Compound; Symmetry; Functional; Result
Fe2Ni3Al; P4/mmm; r²SCAN; "density 7.63 g/cc; ΔE vs. competing phases 48 meV per atom; cohesive energy 4.73 eV atom⁻¹; density of states at the Fermi level 0.49 per eV per atom"
LaUS₂; P4/nmm, tetragonal; r²SCAN; "density 7.68 g/cc; cohesive energy 5.89 eV atom⁻¹; density of states at the Fermi level 0.60 per eV per atom"
MgZnSiO₄; Imma, orthorhombic; r²SCAN; "density 4.54 g/cc; ΔE vs. competing phases 71 meV per atom; cohesive energy 5.33 eV atom⁻¹"
PdCu₃Sb₂; P4mm, tetragonal; r²SCAN; "density 9.02 g/cc; ΔE vs. competing phases 86 meV per atom; cohesive energy 3.56 eV atom⁻¹; density of states at the Fermi level 0.32 per eV per atom"